First-principles data

[PBE+U] orthorhombic CaEuZn3Ge6 (space group Cmcm, orthorhombic): volume = 20.5 Å³ per atom
[PBE+D3(BJ)] rhombohedral Ga7PAs6 (space group R3m, rhombohedral): mean electron mass = 0.03 electron masses